Computed values

r²SCAN gives pentacopper silicide (space group Cmmm) a highest lattice vibrational frequency of 307 cm⁻¹, a first moment of the normalized phonon density of states of 179 cm⁻¹, an equivalent Debye temperature for the first phonon frequency moment of 344 K, a widest gap in the phonon density of states of 0 cm⁻¹, a zero-point energy of 33.3 meV per atom and a specific heat capacity at constant volume c<sub>V</sub> (T = 298 K) of 0.404 J/(g K). r²SCAN gives MnPd2 (space group Pnma) a highest lattice vibrational frequency of 227 cm⁻¹, a first moment of the normalized phonon density of states of 150 cm⁻¹, an equivalent Debye temperature for the first phonon frequency moment of 288 K, a widest gap in the phonon density of states of 0 cm⁻¹, a zero-point energy of 27.9 meV per atom and a specific heat capacity at constant volume c<sub>V</sub> (T = 298 K) of 0.267 J/(g K). r²SCAN gives Ca4AsNSe (space group I4mm) a highest lattice vibrational frequency of 534 cm⁻¹, a highest Γ-point LO phonon wavenumber of 507 cm⁻¹, a first moment of the normalized phonon density of states of 194 cm⁻¹, an equivalent Debye temperature for the first phonon frequency moment of 372 K, a widest gap in the phonon density of states of 0 cm⁻¹ and a zero-point energy of 36.1 meV per atom. r²SCAN+rVV10 gives NiMnTeS (space group R3m) a highest lattice vibrational frequency of 343 cm⁻¹, a first moment of the normalized phonon density of states of 175 cm⁻¹, an equivalent Debye temperature for the first phonon frequency moment of 336 K, a widest gap in the phonon density of states of 56 cm⁻¹, a zero-point energy of 32.6 meV per atom and a specific heat capacity at constant volume c<sub>V</sub> (T = 298 K) of 0.340 J/(g K). r²SCAN gives calcium heptafluorotantalate (space group P2<sub>1</sub>/m) a highest lattice vibrational frequency of 670 cm⁻¹, a highest Γ-point LO phonon wavenumber of 669 cm⁻¹, a first moment of the normalized phonon density of states of 299 cm⁻¹, an equivalent Debye temperature for the first phonon frequency moment of 574 K, a widest gap in the phonon density of states of 26 cm⁻¹ and a zero-point energy of 55.6 meV per atom. r²SCAN predicts that Ca<sub>2</sub>BiVO<sub>6</sub> (space group Cmc2<sub>1</sub>) has a highest lattice vibrational frequency of 876 cm⁻¹, a highest Γ-point LO phonon wavenumber of 876 cm⁻¹, a first moment of the normalized phonon density of states of 339 cm⁻¹, an equivalent Debye temperature for the first phonon frequency moment of 649 K, a widest gap in the phonon density of states of 217 cm⁻¹ and a zero-point energy of 63.0 meV per atom. r²SCAN gives Na2BaAl4Si4O16 (space group Iba2) a highest lattice vibrational frequency of 1126 cm⁻¹, a highest Γ-point LO phonon wavenumber of 1126 cm⁻¹, a first moment of the normalized phonon density of states of 479 cm⁻¹, an equivalent Debye temperature for the first phonon frequency moment of 919 K, a widest gap in the phonon density of states of 150 cm⁻¹ and a zero-point energy of 89.1 meV per atom. r²SCAN+rVV10 gives NaCdSb (space group Pnma) a highest lattice vibrational frequency of 170 cm⁻¹, a highest Γ-point LO phonon wavenumber of 170 cm⁻¹, a first moment of the normalized phonon density of states of 105 cm⁻¹, an equivalent Debye temperature for the first phonon frequency moment of 201 K, a widest gap in the phonon density of states of 0 cm⁻¹ and a zero-point energy of 19.5 meV per atom. r²SCAN+rVV10 predicts that Li<sub>2</sub>CdI<sub>4</sub> (space group I-4) has a highest lattice vibrational frequency of 322 cm⁻¹, a highest Γ-point LO phonon wavenumber of 322 cm⁻¹, a first moment of the normalized phonon density of states of 133 cm⁻¹, an equivalent Debye temperature for the first phonon frequency moment of 255 K, a widest gap in the phonon density of states of 106 cm⁻¹ and a zero-point energy of 24.8 meV per atom. r²SCAN+rVV10 predicts that K<sub>2</sub>TlBr<sub>3</sub> (space group Immm) has a highest lattice vibrational frequency of 161 cm⁻¹, a highest Γ-point LO phonon wavenumber of 161 cm⁻¹, a first moment of the normalized phonon density of states of 82 cm⁻¹, an equivalent Debye temperature for the first phonon frequency moment of 158 K, a widest gap in the phonon density of states of 12 cm⁻¹ and a zero-point energy of 15.3 meV per atom. r²SCAN gives UVSe3 (space group Pnma) (remark: may be too low, without LO-TO splitting) a highest lattice vibrational frequency of 249 cm⁻¹. r²SCAN gives SrSbF5 (space group Pbcm) a highest lattice vibrational frequency of 553 cm⁻¹, a highest Γ-point LO phonon wavenumber of 553 cm⁻¹, a first moment of the normalized phonon density of states of 231 cm⁻¹, an equivalent Debye temperature for the first phonon frequency moment of 443 K, a widest gap in the phonon density of states of 27 cm⁻¹ and a zero-point energy of 42.9 meV per atom. r²SCAN+U gives Fe<sub>2</sub>V(PO<sub>4</sub>)<sub>3</sub> (space group C2/c) a highest lattice vibrational frequency of 1272 cm⁻¹, a highest Γ-point LO phonon wavenumber of 1272 cm⁻¹, a first moment of the normalized phonon density of states of 490 cm⁻¹, an equivalent Debye temperature for the first phonon frequency moment of 940 K, a widest gap in the phonon density of states of 177 cm⁻¹ and a zero-point energy of 91.1 meV per atom. r²SCAN predicts that Sr<sub>6</sub>TiRu<sub>2</sub>O<sub>12</sub> (space group C2/m) (remark: may be too low, without LO-TO splitting) has a highest lattice vibrational frequency of 819 cm⁻¹. r²SCAN+rVV10 gives KAlH<sub>4</sub>P<sub>4</sub>O<sub>14</sub> (space group P-1) a highest lattice vibrational frequency of 3037 cm⁻¹, a highest Γ-point LO phonon wavenumber of 3037 cm⁻¹, a first moment of the normalized phonon density of states of 704 cm⁻¹, an equivalent Debye temperature for the first phonon frequency moment of 1350 K, a widest gap in the phonon density of states of 1354 cm⁻¹ and a zero-point energy of 130.9 meV per atom. r²SCAN predicts that Rb2O2H2SeCl4 (space group Cmc21) has a highest lattice vibrational frequency of 3804 cm⁻¹, a first moment of the normalized phonon density of states of 435 cm⁻¹, an equivalent Debye temperature for the first phonon frequency moment of 834 K, a widest gap in the phonon density of states of 2060 cm⁻¹, a zero-point energy of 80.9 meV per atom and a specific heat capacity at constant volume c<sub>V</sub> (T = 298 K) of 0.539 J/(g K). r²SCAN+rVV10 predicts that Ag<sub>2</sub>Al<sub>2</sub>Te<sub>3</sub>S (space group C2) has a highest lattice vibrational frequency of 434 cm⁻¹, a highest Γ-point LO phonon wavenumber of 434 cm⁻¹, a first moment of the normalized phonon density of states of 164 cm⁻¹, an equivalent Debye temperature for the first phonon frequency moment of 315 K, a widest gap in the phonon density of states of 67 cm⁻¹ and a zero-point energy of 30.5 meV per atom. r²SCAN predicts that Li<sub>3</sub>GdSb<sub>2</sub> (space group P-3m1) (remark: may be too low, without LO-TO splitting) has a highest lattice vibrational frequency of 404 cm⁻¹. r²SCAN gives Ca<sub>2</sub>MgMoO<sub>6</sub> (space group P2<sub>1</sub>/c) a highest lattice vibrational frequency of 802 cm⁻¹, a first moment of the normalized phonon density of states of 358 cm⁻¹, an equivalent Debye temperature for the first phonon frequency moment of 687 K, a widest gap in the phonon density of states of 49 cm⁻¹, a zero-point energy of 66.6 meV per atom and a specific heat capacity at constant volume c<sub>V</sub> (T = 298 K) of 0.646 J/(g K). r²SCAN+U gives MgCoP<sub>4</sub>O<sub>12</sub> (space group C2/c) a highest lattice vibrational frequency of 1379 cm⁻¹, a highest Γ-point LO phonon wavenumber of 1372 cm⁻¹, a first moment of the normalized phonon density of states of 530 cm⁻¹, an equivalent Debye temperature for the first phonon frequency moment of 1017 K, a widest gap in the phonon density of states of 102 cm⁻¹ and a zero-point energy of 98.6 meV per atom. r²SCAN+U predicts that chromium(III) tetraphosphate (space group P2<sub>1</sub>/c) has a highest lattice vibrational frequency of 1343 cm⁻¹, a highest Γ-point LO phonon wavenumber of 1341 cm⁻¹, a first moment of the normalized phonon density of states of 541 cm⁻¹, an equivalent Debye temperature for the first phonon frequency moment of 1038 K, a widest gap in the phonon density of states of 126 cm⁻¹ and a zero-point energy of 100.6 meV per atom. r²SCAN gives Mg<sub>2</sub>SeS (space group P-4m2) a highest lattice vibrational frequency of 394 cm⁻¹, a highest Γ-point LO phonon wavenumber of 394 cm⁻¹, a first moment of the normalized phonon density of states of 219 cm⁻¹, an equivalent Debye temperature for the first phonon frequency moment of 421 K, a widest gap in the phonon density of states of 38 cm⁻¹ and a zero-point energy of 40.8 meV per atom. r²SCAN predicts that Sc2CrTeO8 (space group Cmmm) has a highest lattice vibrational frequency of 825 cm⁻¹, a highest Γ-point LO phonon wavenumber of 809 cm⁻¹, a first moment of the normalized phonon density of states of 394 cm⁻¹, an equivalent Debye temperature for the first phonon frequency moment of 755 K, a widest gap in the phonon density of states of 0 cm⁻¹ and a zero-point energy of 73.2 meV per atom. r²SCAN+U predicts that infinite-layer SrFeO2 (space group P4/mmm) has a highest lattice vibrational frequency of 651 cm⁻¹, a highest Γ-point LO phonon wavenumber of 622 cm⁻¹, a first moment of the normalized phonon density of states of 266 cm⁻¹, an equivalent Debye temperature for the first phonon frequency moment of 511 K, a widest gap in the phonon density of states of 0 cm⁻¹ and a zero-point energy of 49.5 meV per atom. r²SCAN gives α-silver antimony sulfide (space group C2/c) a highest lattice vibrational frequency of 336 cm⁻¹, a highest Γ-point LO phonon wavenumber of 336 cm⁻¹, a first moment of the normalized phonon density of states of 159 cm⁻¹, an equivalent Debye temperature for the first phonon frequency moment of 304 K, a widest gap in the phonon density of states of 42 cm⁻¹ and a zero-point energy of 29.5 meV per atom. r²SCAN predicts that Ag<sub>2</sub>SiP<sub>2</sub> (space group I-42d) has a highest lattice vibrational frequency of 527 cm⁻¹, a highest Γ-point LO phonon wavenumber of 527 cm⁻¹, a first moment of the normalized phonon density of states of 220 cm⁻¹, an equivalent Debye temperature for the first phonon frequency moment of 421 K, a widest gap in the phonon density of states of 35 cm⁻¹ and a zero-point energy of 40.9 meV per atom. r²SCAN predicts that Na<sub>3</sub>SbO<sub>3</sub> (space group I-43m) has a highest lattice vibrational frequency of 673 cm⁻¹, a first moment of the normalized phonon density of states of 271 cm⁻¹, an equivalent Debye temperature for the first phonon frequency moment of 521 K, a widest gap in the phonon density of states of 173 cm⁻¹, a zero-point energy of 50.5 meV per atom and a specific heat capacity at constant volume c<sub>V</sub> (T = 298 K) of 0.620 J/(g K). r²SCAN+U predicts that chromium(II,III) fluoride (space group C2/c) has a highest lattice vibrational frequency of 716 cm⁻¹, a highest Γ-point LO phonon wavenumber of 716 cm⁻¹, a first moment of the normalized phonon density of states of 303 cm⁻¹, an equivalent Debye temperature for the first phonon frequency moment of 582 K, a widest gap in the phonon density of states of 0 cm⁻¹ and a zero-point energy of 56.4 meV per atom. r²SCAN predicts that Bi2MgHfO6 (space group P21/c) has a highest lattice vibrational frequency of 659 cm⁻¹, a first moment of the normalized phonon density of states of 288 cm⁻¹, an equivalent Debye temperature for the first phonon frequency moment of 552 K, a widest gap in the phonon density of states of 35 cm⁻¹, a zero-point energy of 53.5 meV per atom and a specific heat capacity at constant volume c<sub>V</sub> (T = 298 K) of 0.288 J/(g K). r²SCAN+U predicts that MnCrSbF<sub>6</sub> (space group C2/c) has a highest lattice vibrational frequency of 537 cm⁻¹ and a highest Γ-point LO phonon wavenumber of 537 cm⁻¹. Experimentally, SrCl2 (Fm-3m) has a zone-centre LO phonon of 223 cm⁻¹ (fluorite, single crystal, 300 K, infrared reflectivity) and a Debye temperature of 235.7 K (fluorite, single crystal, 300 K, from elastic constants, isotropic Hill average from single-crystal elastic constants, ultrasonic pulse). r²SCAN+rVV10 gives cubic strontium chloride a highest lattice vibrational frequency of 233 cm⁻¹, a highest Γ-point LO phonon wavenumber of 233 cm⁻¹, a first moment of the normalized phonon density of states of 140 cm⁻¹, an equivalent Debye temperature for the first phonon frequency moment of 268 K, a widest gap in the phonon density of states of 0 cm⁻¹ and a zero-point energy of 26.0 meV per atom. r²SCAN predicts that Sr<sub>4</sub>Hf<sub>3</sub>SnO<sub>12</sub> (space group P-1) has a highest lattice vibrational frequency of 811 cm⁻¹, a first moment of the normalized phonon density of states of 303 cm⁻¹, an equivalent Debye temperature for the first phonon frequency moment of 581 K, a widest gap in the phonon density of states of 94 cm⁻¹, a zero-point energy of 56.3 meV per atom and a specific heat capacity at constant volume c<sub>V</sub> (T = 298 K) of 0.340 J/(g K).